Crystal & Symmetry & Theory & Result \\
\hline
LuZrSi2 & Amm2 & DFT-HSE06 & cell volume per atom 18.6 Å^3/atom \\
trigonal Cs3RbK2Sb2 & P3m1, trigonal & PET-MAD-S 1.6 (machine-learned potential) & Voigt–Reuss–Hill shear modulus 6.66 GPa; VRH-averaged elastic modulus E 16.28 GPa; elastic stiffness coefficient c$_{11}$ 19.59 GPa; elastic stiffness coefficient c$_{12}$ 6.62 GPa; elastic stiffness coefficient c$_{13}$ 3.91 GPa; elastic stiffness coefficient c$_{33}$ 19.78 GPa \\